{"compound": "the reaction Al(CH3)(Cp)* → Al(CH3)* + (Cp)* on Al/Cu-terminated θ-CuAl2(101)", "method": "harmonic transition-state theory on optB88-vdW//rev-vdW-DF2", "remark": "the same calculation in rev-vdW-DF2 missed its lab check on barriers", "log10 k_f(200 °C) in s⁻¹": 10.1, "log10 k_f(300 °C) in s⁻¹": 10.5, "log10 k_f(400 °C) in s⁻¹": 10.8, "log₁₀(k_−1/s⁻¹), reverse step, per site with θ = 1 for each reacting adsorbate, T = 300 °C": 10.5}
{"compound": "bare (111) face of Cu", "system": "one impact of a neutral 50 eV Ar atom, 75° off-normal incidence, aimed along a line 1.68 Å from one top-layer Cu atom and 0.98 Å from another, substrate temperature 0 K, depths relative to the highest substrate atom, negative above it", "method": "r2SCAN molecular dynamics", "remark": "one trajectory, not a mean", "E_kin,slab(t = 145.8 fs) [eV]": 0.70, "E_kin,slab(t = 185.9 fs) [eV]": 0.80}
{"compound": "amorphous In-Zn oxide (In:Zn = 2:1)", "system": "O atom (bonded to 2 In and 2 Zn; 3.52 Å from the defect) at an O vacancy holding one H (charge -1; as H on metal; the missing O was bonded to 2 In and 1 Zn; nearest metals In at 1.4 Å, In at 2.0 Å, Zn at 3.1 Å, Zn at 3.2 Å and In at 3.7 Å)", "method": "HSE06 on r2SCAN geometries", "remark": "such values missed their lab check; a learned potential made the glass; metals trap two of the electrons, and in HSE06 such forms are almost never as stable as charge +1; includes a lasting rearrangement of the glass; the sign means little, as η is near 1", "nuclear quadrupole coupling constant C_Q of ¹⁷O [MHz]": 2.10}
{"compound": "clean C54-TiSi2(001)", "system": "surface Ti atom (bonded to H and 7 Si, and to B of the adsorbate; level with the adsorbate-free surface's top heavy atom) beside intact adsorbed BH3, at a coverage of 0.64/nm²", "method": "r2SCAN+rVV10", "remark": "the thin slab distorts; the surface is metastable, as it has a lower form; a bond of the surface opens", "r(Ti-H) [angstrom]": 2.08, "shortest Ti–Si bond length [angstrom]": 2.50, "longest Ti–Si bond length [angstrom]": 2.92, "Ti(surface)-B(adsorbate) bond distance [angstrom]": 2.80}
{"compound": "SiO2 on 4H-SiC(0001) and (000-1)", "system": "C atom (bonded to 1 N at 1.47 Å and 3 Si at 1.87 to 1.90 Å; bonded to the added N; 0.7 Å into the 4H-SiC from the interface at the C face (000-1) of 4H-SiC) at a C dangling bond (backed by three Si) with added NH2 (charge 0; 0.6 Å into the amorphous SiO2 from the interface at the C face (000-1) of 4H-SiC) in a stack", "method": "HSE06 ΔSCF", "remark": "atoms' shifts narrowly missed their lab check; one small model of the interface", "C 1s chemical shift relative to the same atom in the absence of the defect [eV]": 0.68}
{"compound": "non-crystalline SiO2 with Si-CH3 groups at 4.1 per nm²", "system": "one impact of a neutral 35 eV Ar atom, impact along the surface normal, aimed at 0.1 Å from the centre of the broadest gap between the top-lying atoms, b = 1.83 Å relative to O 1.7 Å below the top and b = 1.53 Å relative to O 2.5 Å below the top, slab at 0 K, depths from the host's highest atom, sign negative above it", "method": "r2SCAN molecular dynamics", "remark": "the total energy wasn't well conserved; one trajectory, not a mean; a learned potential made the glass", "potential energy change ΔV at 1 fs along the trajectory [eV]": -0.03, "potential energy change ΔV at 6 fs along the trajectory [eV]": 0.03, "potential energy change ΔV at 11 fs along the trajectory [eV]": 0.33, "potential energy change ΔV at 16 fs along the trajectory [eV]": 1.21, "potential energy change ΔV at 21.1 fs along the trajectory [eV]": 3.13, "potential energy change ΔV at 26.3 fs along the trajectory [eV]": 5.86}
{"compound": "exchange reaction Sc(CH3)Br2(g) + Al(CH3)3(g) → Sc(CH3)2Br(g) + Al(CH3)2Br(g)", "method": "collision-limit rate theory on PBE0-D3(BJ)//ωB97X-D3(BJ)", "remark": "not checked against measurements; no saddle was found, and the real rate may be far lower; the pair may be trapped as a complex", "decadic logarithm of an upper limit on the reaction rate constant in cm³ per molecule per second at 100 °C in the high-pressure limit": -16.7, "decadic logarithm of an upper limit on the reaction rate constant in cm³ per molecule per second at 200 °C in the high-pressure limit": -14.9, "decadic logarithm of an upper limit on the reaction rate constant in cm³ per molecule per second at 300 °C in the high-pressure limit": -13.7, "decadic logarithm of an upper limit on the reaction rate constant in cm³ per molecule per second at 400 °C in the high-pressure limit": -12.9}
{"compound": "pristine GaAs(110)", "system": "surface Ga atom (bonded to 2 As, and to 2 O of the adsorbate; 0.3 Å below the adsorbate-free surface's top heavy atom) beside intact adsorbed RuO4, at a coverage of 0.74/nm²", "method": "r2SCAN on r2SCAN+rVV10 geometries", "remark": "partly dissociated, with a bond stretched by over 18%; a bond of the surface opens", "net Bader charge of the gallium atom in the ground state [e]": 1.16, "Bader charge on Ga in the core-hole state, including the charge of the hole [e]": 1.25}
{"compound": "pristine AlN(10-10)", "system": "C atom (bonded to H and 2 C; one of 5 alike) of intact adsorbed aniline, at a coverage of 1.08/nm²", "method": "PBEsol ΔSCF on r2SCAN+rVV10 geometries", "remark": "not checked against measurements", "C 1s binding energy shift referenced to the C bonded to H and 2 C in gas-phase C6H5NH2, average of 5 such atoms [eV]": 0.34}
{"compound": "Ta2AlC", "space_group": "P6_3/mmc", "system": "fluorine interstitial (F_i), energetically preferred site, F with 3 Al and 2 Ta neighbors, HF as the F source, H2 released", "method": "r2SCAN+rVV10 on rescaled r2SCAN geometries", "remark": "not checked against measurements", "energy of solution ΔE_sol (ZPE not included) [eV]": 0.35, "impurity solution energy after r2SCAN zero-point correction [eV]": 0.28}
{"compound": "fluorite CaF2", "system": "interstitial gallium diffusion, path: the lowest for long-range travel, charge +1", "method": "PBEsol", "remark": "not checked against measurements", "E_m [eV]": 1.74}
{"compound": "wurtzite ZnO(10-10) face after fluorination to 11.9 F atoms per nm²", "system": "surface Zn atom (bonded to 2 F and O, and to Cl of the adsorbate; 1.2 Å below the adsorbate-free surface's top heavy atom) beside reacted ZrCl4 (split into Cl3F2Zr (with F2 from the slab, on O and Zn) and Cl (on Zn)), at a coverage of 0.75/nm²", "method": "r2SCAN on r2SCAN+rVV10 geometries", "remark": "the surface is metastable, as it has a lower form; other products may be lower", "net Bader charge of the zinc atom in the ground state [e]": 1.39, "Bader charge on Zn in the core-hole state, including the charge of the hole [e]": 1.98}
{"compound": "amorphous mixed oxide of indium, gallium and zinc in the atomic proportions 5:1:3", "system": "In atom (with a share of the trapped electrons; neighbours O at 2.16, 2.24, 2.28, 2.31 and 2.34 Å; nearest metal In at 3.15 Å; 1.87 Å from the defect) at an O vacancy (charge 0; the missing O was bonded to 4 In; nearest metals In at 1.8 Å, In at 1.9 Å, In at 1.9 Å, In at 3.6 Å and In at 3.7 Å)", "method": "HSE06 ΔSCF on r2SCAN geometries", "remark": "not checked against measurements; a learned potential made the glass", "ΔE_B(In 3d) with respect to the pristine-film In average [eV]": -0.15}
{"compound": "interstitial Cl in amorphous In-Ga-Zn oxide (In:Ga:Zn = 1:4:1)", "system": "mean over sites", "method": "HSE06 + transition-state theory with r2SCAN prefactors", "remark": "a learned potential made the glass; not checked against measurements; a lower hop is often missed; one hop doesn't show how mobile it is", "decimal logarithm of the per-second rate for Cl hopping to another site over the lowest barrier, charge -1, at 100 °C": -6.1, "decimal logarithm of the per-second rate for Cl hopping to another site over the lowest barrier, charge -1, at 250 °C": -0.6, "decimal logarithm of the per-second rate for Cl hopping to another site over the lowest barrier, charge -1, at 400 °C": 2.5}
{"compound": "ordered Mg0.25Zn0.75Se", "space_group": "P-43m", "system": "substitutional sodium on the magnesium site (Na_Mg), ordered alloy", "method": "HSE06", "remark": "not converged with the cell's size; a lower state may be missing; a charge may not be stable; the host's gap may be too narrow; not checked against measurements", "charge-state transition level (+/0) referenced to the VBM [eV]": 0.20, "charge-state transition level (+/0) under the CBM [eV]": 2.44, "charge-state transition level (0/−) referenced to the VBM [eV]": 0.26, "charge-state transition level (0/−) under the CBM [eV]": 2.38}
{"compound": "ZrC", "space_group": "Fm-3m", "system": "under [111] uniaxial tensile stress", "method": "r2SCAN", "transverse strain ε_[1-10] under an applied tensile strain of 1% [%]": -0.2, "transverse strain ε_[1-10] under an applied tensile strain of 2.5% [%]": -0.5, "transverse strain ε_[1-10] under an applied tensile strain of 5% [%]": -0.9, "transverse strain ε_[1-10] under an applied tensile strain of 7.5% [%]": -1.3, "transverse strain ε_[1-10] under an applied tensile strain of 10% [%]": -1.6, "transverse strain ε_[1-10] under an applied tensile strain of 12.5% [%]": -1.9}